- Cs1 La1 Se4 V1 (P2_1/m): r2SCAN+rVV10 volume 31.8 Å³/atom
- RhGa5 (Cmcm): r²SCAN volume 17.1 Å³/atom
- YbUO4 (R-3m): r2SCAN+U volume 12.6 Å³/atom
- Co1 Ni1 Pd14 (Amm2): r²SCAN volume 14.6 Å³/atom
- Cu3 F7 Zn1 (R3m): r2SCAN+U volume 13.9 Å³/atom
- Ni1 Ru2 Sc4 (R-3m): r²SCAN volume 18.1 Å³/atom
- Ba1 Ca1 N3 Ta1 (Cmcm): r²SCAN volume 16.6 Å³/atom
- Co3 Ru1 Sc4 (P4/mmm): r²SCAN volume 15.8 Å³/atom
- K2 Pm1 Sm1 Te4 (P2/m): r2SCAN+rVV10 volume 36.2 Å³/atom
- Be1 Cu12 La1 (Fm-3c): r²SCAN volume 13.2 Å³/atom
- F3 Pu1 (P6_3/mmc): r2SCAN+U volume 13.1 Å³/atom
- Ag1 Au1 Zn14 (Amm2): r²SCAN volume 14.6 Å³/atom
- Au6 Cu1 Zn5 (Cmmm): r²SCAN volume 15.4 Å³/atom
- AgZn5Al (C2/c): r²SCAN volume 15.7 Å³/atom
- Br1 I3 Rb2 Sr1 (Immm): r2SCAN+rVV10 volume 48.7 Å³/atom
- Ga6 Ir5 Ru1 (Immm): r²SCAN volume 13.7 Å³/atom